PBEsol ΔSCF on r²SCAN+rVV10 geometries run on (-111)-oriented monoclinic HfO2 after surface hydroxylation (2.3 × 10¹⁴ terminal and 2.3 × 10¹⁴ bridging OH groups/cm²), Si atom (bonded to 3 O and C, and to O of the surface) of intact adsorbed Si(nPr)(OMe)3, adsorbate coverage of 0.76 per nm² (remark: not checked against measurements) finished: core-level Si 2p3/2 binding-energy shift (relative to Si bonded to 3 O and C in gaseous Si(nPr)(OMe)3) = -0.12 eV
HSE06 on r²SCAN geometries run on amorphous InGaZnO4 of low density (5.53 g/cm³), O atom (bonded to 2 In, 1 Ga and 1 Zn at 1.87 to 2.16 Å), defect-free, quenched sample 1 (remark: such values missed their lab check; a learned potential made the glass) finished: C_Q (e²qQ/h) of ¹⁷O = -2.43 MHz
PBEsol on HSE06 geometries run on α-quartz silicon(IV) oxide, complex of an Al-for-Si substitution and an Al-for-Si substitution, charge -1, spin 1/2, about C1 symmetry, nucleus: Si with 4 O at 1.58 to 1.62 Å, 3.92 Å from the atom with the most spin finished: integrated spin magnetization in the atom's Voronoi volume = 0.001 electrons
PBEsol ΔSCF on HSE06 geometries run on amorphous HfO2 on amorphous Al2O3, O atom (bonded to 2 Hf at 1.93 to 1.94 Å with an angle of 154°; 5.7 Å from the defect's centre; 4.7 Å into the amorphous HfO2 from the interface) at an O vacancy (charge -1; spin moment 1 μB; 1.7 Å into the amorphous HfO2 from the interface) in a stack (remark: atoms' shifts narrowly missed their lab check; one small model of the interface; includes a wider rearrangement of the stack) finished: initial-state part of the defect-induced O 1s BE shift (same atom, with vs. without the defect) = 0.05 eV, contribution of final-state screening to the oxygen 1s XPS shift compared with the same atom without the defect = 0.06 eV
r²SCAN + Boltzmann transport with a constant relaxation time run on ZrIrSn (space group P-62c), cell and coordinates from the r²SCAN meta-GGA (remark: this method missed its lab check on Hall coefficients for a constant mean free path; so anisotropic that a polycrystal's value can lie far from the mean) finished: ordinary low-field Hall coefficient RH for B ∥ a at 295 K (negative for electrons) = -0.027 ×10⁻¹⁰ m³/C, weak-field ordinary Hall constant at 295 K for a c-axis field (positive if hole-like) = -4.47 ×10⁻¹⁰ m³/C, orientationally averaged weak-field ordinary Hall coefficient at 295 K = -1.51 ×10⁻¹⁰ m³/C
r²SCAN+rVV10 run on a free-standing (011) film of 8 cation layers cut from monoclinic (P21/c) ZrO2, with 2 H2O taken up on each face per 38 Å² cell (remark: not checked against measurements; sensitive to the arrangement of H; the k-mesh can miss a band edge) finished: IP (average of both sides) = 6.76 eV, electron affinity referenced to the mean vacuum level of the two surfaces = 2.48 eV, theoretical band gap Eg (counting any surface states) = 4.3 eV
HSE06 (partly with r²SCAN force constants) + T-matrix and Boltzmann transport run on InAs (indium monoarsenide), B-for-As substitution, charge -2, defect conc. 1E20 cm-3, w/o free-carrier scattering (remark: the same calculation in r2SCAN missed its lab check on dopants that give free carriers; the defect's scattering is probably a little low) finished: κL (300 K, boundary MFP 20 nm) = 2.96 W m-1 K-1, κL (300 K, boundary MFP 100 nm) = 6.41 W m-1 K-1, κL (300 K, boundary MFP 1000 nm) = 13.4 W m-1 K-1
r²SCAN+rVV10 run on bare Ru(0001), reaction HfCp(NMe2)3 → C11H22HfN3* + H* (by C-H scission; HfCp(NMe2)3 = (cyclopentadienyl)tris(dimethylamido)hafnium) at a full inhibitor layer of acetylacetone (enol) (bound by Hacac → C5H7O2* + ½ H2; 2.5 per nm²), less one molecule per cell,, 1.57 nm² cell finished: Bader net atomic charge of the reacting Ru at the saddle point = 0.05 e, Bader net atomic charge of the reacting C at the saddle point = 0.35 e, Bader net atomic charge of the reacting H at the saddle point = -0.14 e
r²SCAN+rVV10 run on F-terminated Si(100)-(2×1) (one F per dimer atom), etch step F2(g) → F (on a further Si) + F (on the site's neighbour Si and the site's own Si), with the surface's Si-Si (the named bond) parted (the first reaction of F2 near the Si-Si back bond of (*Ge)(*Si)(*SiF)SiF; Ge in place of one of the site's Si neighbours), 1.18 nm² slab model (remark: its k-points omit Γ, so the gap may be too wide) finished: E_HOMO − E_vac of the slab before reaction = -6.74 eV, slab conduction band minimum (CBM) including surface states, relative to vacuum, before reaction = -5.31 eV
a mean-field microkinetic model on r²SCAN+rVV10//rev-vdW-DF2 (worse than guessing on published processes) run on thermal ALD of Rh on Rh(111) from Rh(acac)(cod), then HCOOH, doses: 10 Pa for 2 s then 100 Pa for 10 s, with 5 s purges, acac: acetylacetonate, cod: 1,5-cyclooctadiene (remark: this model missed its lab check; the model has no sink for the precursor's carbon, so any that stays limits growth; the slab's lower magnetic state isn't used; no growth of Rh, with solid C favoured; that may be false, as this functional puts deposition too far uphill) finished: net growth per cycle of rhodium at a deposition temperature of 100 °C = 0.00 atoms/nm², net growth per cycle of rhodium at a deposition temperature of 200 °C = 0.00 atoms/nm², net growth per cycle of rhodium at a deposition temperature of 300 °C = 0.00 atoms/nm², net growth per cycle of rhodium at a deposition temperature of 400 °C = 0.00 atoms/nm²
transition-state theory on r²SCAN+rVV10 run on clean Mo(110), reaction [C6H17N2Si]* + Ru(tmm)(CO)3 → [C6H17N2Si]Ru(tmm)(CO)2* + CO (Ru(tmm)(CO)3 = tricarbonyl(trimethylenemethane)ruthenium) at a full inhibitor layer of bis(dimethylamino)dimethylsilane (bound by SiMe2(NMe2)2 → SiC6H17N2* + ½ H2; 2.0 per nm²), supercell area 1.54 nm², p_gas = 10 Pa (remark: not checked against measurements; an upper limit; from a constrained structure, not a true saddle; the final products' energy is unknown; the true top may be higher; with estimated vibrations) finished: log10 of the net rate per site in s⁻¹ at 150 °C, ignoring competing reactions = -18.7, log10 of the net rate per site in s⁻¹ at 250 °C, ignoring competing reactions = -15.7, log10 of the net rate per site in s⁻¹ at 350 °C, ignoring competing reactions = -13.6
RPBE + dilute-defect thermodynamics with r²SCAN vibrations run on RhSi (space group Pnma), interstitial Rh, in an open site, not as a dumbbell, lowest such form found (remark: not checked against measurements) finished: base-10 logarithm of the equilibrium number of defects per lattice site at 400 °C in the stoichiometric compound = -19.7, log10 ceq (per lattice site) at 400 °C, Rh-rich by 0.2 at.% = -10.7, log10 ceq (per lattice site) at 400 °C, Si-rich by 0.2 at.% = -27.4
r²SCAN run on Co atom at a Σ9 [1-10] asymmetric tilt boundary with (111)/(-1-15) boundary planes in fcc Cu, area per solute atom of 1.00 nm² (remark: not checked against measurements) finished: surface segregation energy from a substitutional site in bulk Cu, solute at its most stable site on either fracture surface (negative if bound) = 0.01 eV
r²SCAN+rVV10//rev-vdW-DF2 run on Ta(NH3)F4(ads) → Ta(NH3)F3(ads) + F(ads) on ε-TaN(10-11) (N termination) (remark: this method puts whole depositions too far uphill) finished: ΔE_rxn (species adsorbed separately) = -0.49 eV
harmonic transition-state theory on rev-vdW-DF2 run on reaction SiF* + H* → HF* + Si* on Si-terminated C54-TiSi2(111) (remark: this method missed its lab check on barriers; the surface itself rearranges; a lower path, on which other bonds change too, may exist) finished: 300 °C reverse rate constant per site at unit coverages, log10(k/s⁻¹) = 8.6
r²SCAN on HSE06 geometries run on 4H-carborundum, complex of an O interstitial and an O interstitial, 4H polytype, charge +1, spin 1/2, about Cs symmetry, nucleus: Si with 1 O at 1.71 Å and 3 C at 1.84 to 1.86 Å, 2.53 Å from the atom with the most spin (remark: this charge is never the stable one; the isotropic part lacks core polarization) finished: ²⁹Si isotropic hyperfine coupling constant = -32.5 MHz, axial spin-dipolar term b of the ²⁹Si A-tensor (A∥ = a_iso + 2b) = -0.83 MHz